Computed values

Crystal  Symmetry  Method  V/N [Å3/atom]
Hf$_{4}$InC$_{2}$Sb  P$\bar{6}$m2  rMS-RPBEl  17
Zn4HgO5  I4/m  SevenNet-0 (machine-learned potential)  11